Calculated properties

Compound; Symmetry; Case; Functional; Quadrupole coupling eQVzz/h of ¹¹⁵In [MHz]; Net spin on the atom (in its Voronoi cell) [electrons]
indium gallium zinc oxide (InGaZnO4); P2/m, No. 10; Zn-on-In antisite defect (Zn(In)), Ga and Zn ordered in rows, charge 0, spin 1/2, on the In site with 6 O at a mean 2.19 Å, about C2h symmetry, nucleus: In with 6 O at 2.16 to 2.23 Å, 2.18 Å from the atom with the most spin, mean of 4 alike; PBEsol on HSE06 geometries; 134; -0.001
bixbyite In2O3; Ia-3; Ga on In's site next to a vacancy of In, charge 0, spin 1/2, on the In site with 6 O at a mean 2.19 Å and the In site with 6 O at a mean 2.19 Å, about C1 symmetry, nucleus: In with 6 O at 2.13 to 2.44 Å, 3.28 Å from the atom with the most spin; r2SCAN on HSE06 geometries; 197; -0.001